Simulation summary

tantalum nitride TaN (space group No. 189), Ge solute, rich limits set by the pure elements or spontaneous vacancies, ignoring other compounds; optB86b-vdW on r2SCAN geometries (remark: the same calculation in r2SCAN missed its lab check; may not be converged with the cell's size; this route is in doubt); equilibrium E<sub>a</sub> for Ta-vacancy-assisted diffusion from the ground-state site, Ta-rich 7.22 eV; equilibrium activation energy Q for diffusion via Ta vacancies in the N-rich limit, measured from its lowest-energy site 4.54 eV